HSE06 predicts that a (110)-oriented MgZr2Pt surface (P4mm) (slab thickness = 7.0 Å) (remark: doubtful: it includes the strain energy of another functional's geometry) has an E_surf of 1.61 J m-2.

r2SCAN gives O_N in SrNiSiN (P4/nmm) (1 out of 8) a mean density of states in a window of roughly ±0.4 eV centred on EF of 0.350 states/eV per atom.